Computed values

[HISS] interstitial H near the interface of nitrided SiO2 on 4H-SiC(11-20), 6.8 Å into the 4H-SiC from interface 2, bonded to 1 C at charge +1, bonded to 4 Si at charge -1 (remark: one site in one model; the same calculation in HSE06 missed its lab check): E_t − E_v (+1/-1), 4H-SiC = 2.15 eV